When a film, in (001) orientation, of CuNi3Sn2 (about 13 Å thick ({001} on the underlying tetragonal axes)) is calculated with revPBE, the computed band gap is 0.00 eV. We ran PET-MAD-S 1.6 (machine-learned potential) on the (010) surface of TaVO5 [P21/m] (5.6 Å film) and found that its surface energy is 0.57 J/m².